* anatase TiO<sub>2</sub>, Cr dopant on a Ti site, charge +1, spin 1/2, about Cs symmetry, nucleus: Cr with 6 O at 1.63 to 2.07 Å, part of the defect and with the most spin: DD-PBE0 on HSE06 geometries (remark: not checked against measurements) eQV_zz/h at the ⁵³Cr nucleus -11.5 MHz